Simulation summary

Calculations on a neutral silicon-on-silver antisite defect in AgSrSi (No. 119) (30-atom host supercell) with DFT (r2SCAN) yield a mean outward NN displacement Δr around the defect of -0.152 angstrom and a greatest distance moved by any host atom of 0.161 angstrom.
Calculations on a neutral Ga vacancy (site 3 of 4) in Ga2PSb (P1) (32-atom cell) with DFT (r2SCAN) yield a mean outward NN displacement Δr around the defect of -0.294 angstrom and a greatest distance moved by any host atom of 0.435 angstrom.
Calculations on a neutral Au vacancy in MgAuF5 (P-1) (28-atom cell) with DFT (PBEsol) yield a mean outward NN displacement Δr around the defect of -0.011 angstrom and a greatest distance moved by any host atom of 1.040 angstrom.
With DFT (r2SCAN), we obtain for a neutral palladium vacancy in Zn₆PdCo (No. 123) (32-atom host supercell) a mean outward NN displacement Δr around the defect of -0.035 angstrom and a greatest distance moved by any host atom of 0.068 angstrom.